Calculated properties

We ran r2SCAN on cubic boron arsenide (F$\bar{4}$3m) (uniaxial strain ⊥ (111), zero transverse strain) and found that its distance between the B-As neighbours that the load stretches most (at 15% tensile strain) is 2.426 Å, its distance between the B-As neighbours that the load stretches most (at 16.5% tensile strain) is 2.478 Å and its distance between the B-As neighbours that the load stretches most (at 18% tensile strain) is 2.545 Å.